1. bare Ru(0001), reaction Al(iBu)3 → Al(iBu)2* + iBu* (Al(iBu)3 = triisobutylaluminium) at a full inhibitor layer of aniline (bound by aniline → C6H6N* + ½ H2; 1.9 per nm²), less one molecule per cell,, 1.57 nm² cell, gas at 10 Pa: transition-state theory on r²SCAN+rVV10 (remark: not checked against measurements; from a constrained structure, not a true saddle; with estimated vibrations) log kb (base 10, backward reaction, s⁻¹) at 250 °C 8.7, log10 of the one-way (forward) rate per site in s⁻¹ at 250 °C, with no reverse reaction 4.2
2. TiN (100), bare, reaction MoO2Cl2 → MoO2Cl* + Cl* at a full inhibitor layer of 1,2-ethanedithiol (bound by ethanedithiol → C2H5S2* + ½ H2; 3.4 per nm²), less one molecule per cell,, 1.78 nm² cell, gas at 10 Pa: transition-state theory on r²SCAN+rVV10 (remark: not checked against measurements; an unconfirmed saddle; other bonds change too; the reference layer relaxed to a lower form; with estimated vibrations) log kb (base 10, backward reaction, s⁻¹) at 400 °C 2.2
3. bare Cu(111), reaction Ru(dmpd)2 → C14H21Ru* + H* (by C-H scission; Ru(dmpd)2 = bis(2,4-dimethylpentadienyl)ruthenium) at a full inhibitor layer of aniline (bound by aniline → C6H6N* + ½ H2; 5.4 per nm²), less one molecule per cell,, 1.48 nm² cell, gas at 10 Pa: transition-state theory on r²SCAN+rVV10 (remark: not checked against measurements; a product has no bond to the surface, and might desorb; with estimated vibrations) log kb (base 10, backward reaction, s⁻¹) at 250 °C -5.5
4. W(110), with half a layer of O in threefold hollows (2×1), reaction RuO4 → RuO3* + O*, 1.13 nm² cell, gas at 10 Pa: transition-state theory on rev-vdW-DF2//r²SCAN+rVV10 (remark: this method missed its lab check on sticking probabilities; a higher saddle may lie on the way; a lower path may exist; other bonds change too) log kb (base 10, backward reaction, s⁻¹) at 250 °C 10.7
5. OH-terminated amorphous HfO2 (6.7 OH nm⁻²), reaction MoOCl4 → MoOCl3* + Cl*, 1.19 nm² cell, gas at 10 Pa: transition-state theory on r²SCAN+rVV10 (remark: this method missed its lab check on sticking probabilities; a lower path may exist; a proton moves first, over the path's highest saddle; one patch of a glass that a learned potential made; other bonds change too) log kb (base 10, backward reaction, s⁻¹) at 250 °C 5.4, base-10 logarithm of the reactive sticking coefficient, 250 °C -1.5
6. bare molybdenum(110), reaction MoCl5 → MoCl5* (between the inhibitors) at a full inhibitor layer of hexanethiol (bound by HexSH → C6H13S* + ½ H2; 5.9 per nm²), less one molecule per cell,, 1.54 nm² cell, gas at 10 Pa: transition-state theory on r²SCAN+rVV10 (remark: not checked against measurements; from a constrained structure, not a true saddle; the inhibitors move aside, over an unknown barrier; the reference layer relaxed to a lower form; the top may be a constrained point on the way into the layer; with estimated vibrations) log kb (base 10, backward reaction, s⁻¹) at 400 °C -8.2, base-10 logarithm of the reactive sticking coefficient, 400 °C 0.0